{"compound": "alpha-Al2O3", "system": "C-Cu pair (C_O–Cu_i), charge 0, spin 1/2, about C1 symmetry, nucleus: Cu with 1 C at 1.91 Å, 5 O at 2.04 to 2.10 Å and 2 Al at 2.21 to 2.23 Å, part of the defect and with the most spin", "method": "HSE06", "remark": "transition-metal guests' couplings missed their lab check; the orbital term is left out, and may be large", "dipolar ⁶³Cu hyperfine coupling A_dip (A∥ = A_iso + 2A_dip) [MHz]": 186}
{"compound": "hexagonal La2O3", "space_group": "#164", "system": "Cu on the La site, charge -1, spin 1/2, about Cs symmetry, nucleus: Cu with 4 O at 1.93 to 2.12 Å and 2 La at 3.20 Å, part of the defect and with the most spin", "method": "HSE06", "remark": "transition-metal guests' couplings missed their lab check; the orbital term is left out, and may be large", "dipolar ⁶³Cu hyperfine coupling A_dip (A∥ = A_iso + 2A_dip) [MHz]": -264}